First-principles data

vdW-DF run on FePtNi6 in Cmcm finished: electronic DOS in a window of about ±0.4 eV centered on the Fermi energy = 1.145 states/eV per atom, spin polarization near EF = -54.05 %, maximum spin magnetic moment on a single atom = 2.913 Bohr magnetons